Computed values

According to harmonic transition-state theory on RPBE//rev-vdW-DF2, the reaction Rh(EtCp)(cod)* → Rh(cod)* + (EtCp)* on Rh(111) precovered with 7.6 O per nm² (1.57 nm² cell, cod: 1,5-cyclooctadiene) (remark: the layer has a lower arrangement that the search missed; the layer rearranges into a higher form than its reference, and a lower one may exist; the search may have missed a lower arrangement of the layer; any barrier to entering the layer is left out; the saddle is mainly another motion than the bond's breaking; may be too fast, as any rise to the separated fragments isn't counted) has a log10 of the reactive sticking probability at 300 °C, assuming no blocking by the layer of -24.3.
At the harmonic transition-state theory on optB88-vdW//rev-vdW-DF2 level, the reaction Ru(CH2CHCHCH2)(PhEt)* → Ru(cyclo[C(CH2CH2)CHCHCHCHCH])(CH2CHCHCH2)* + H* on Ru(10-15) precovered with 5.9 NH per nm² (1.69 nm² cell, PhEt: ethylbenzene) (remark: the same calculation in rev-vdW-DF2 missed its lab check on clean surfaces' barriers; the barrier may be far too high, as the path may not begin at the reactant's lowest pose; the layer rearranges into a higher form than its reference, and a lower one may exist; the search may have missed a lower arrangement of the layer; may be too fast, as any rise to the separated fragments isn't counted) shows a log10 of the reactive sticking probability at 300 °C, assuming no blocking by the layer of 0.0.
According to harmonic transition-state theory on RPBE//rev-vdW-DF2, the elementary step HCOOH* → COOH* + H* on Ir(211) precovered with 1.6 cyclopentadienyl groups per nm² (in-plane cell area 1.82 nm²) (remark: any barrier to entering the layer is left out) has a log10 of the reactive sticking probability at 300 °C, assuming no blocking by the layer of -3.0.
According to harmonic transition-state theory on rev-vdW-DF2, MoCl₅(a) → MoCl₄(a) + Cl(a) on the Mo(321) surface with a preadsorbed hydrogen density of 10.8 atoms/nm² (in-plane cell area 1.11 nm²) (remark: this method missed its lab check on clean surfaces' barriers; the saddle has no imaginary mode on a rigid slab; the layer rearranges into a higher form than its reference, and a lower one may exist; any barrier to entering the layer is left out; may be too fast, as any rise to the separated fragments isn't counted; further bonds break past the saddle) has a log10 of the reactive sticking probability at 300 °C, assuming no blocking by the layer of 0.0.